DFT results

| Compound | System | Method | Remark | Result |
|---|---|---|---|---|
| 3-layer GaS in γ-type (AbbA BccB CaaC) stacking | bottom-up stacking notation, uppercase anions | HSE06 on r2SCAN+rVV10 geometries | not checked against measurements | site-averaged electrostatic potential difference φ_2 − φ_1 (layers indexed bottom to top) -0.2 mV; site-averaged electrostatic potential difference φ_3 − φ_2 (layers indexed bottom to top) -13.4 mV |
| Hf0.5Zr0.5O2 with the monoclinic P21/c structure and 12.5% cationic substitution by Ti | 0 GPa, Hf14Zr14Ti4O64 quasirandom supercell, single configuration | DFT (LDA) | not checked against measurements | total energy relative to the ferroelectric orthorhombic phase (Pca21) -51.2 meV per formula unit |